Calculated properties

Within r2SCAN meta-GGA, Cu2CdSiTe2S2 (#5) is found to have a cell volume per atom of 23.2 Å^3/atom.

Measurements on LiNbO3 (R3c) find a smallest direct gap of 3.8 eV (single crystal, optical absorption) and an optical gap of 3.72 eV (single crystal, undoped). Measurements on LiNbO3 (trigonal 3m, R3c) find a density of 4.64 g/cm³ (single crystal). Within HSE06 hybrid DFT, ilmenite-type LN is found to have a calculated E_g (direct) of 5.61 eV, a calculated fundamental gap including spin–orbit effects of 5.61 eV, a volumetric mass density of 4.40 g cm⁻³ and a decomposition energy ΔE_d (compound minus competing phases) of 24 meV per atom.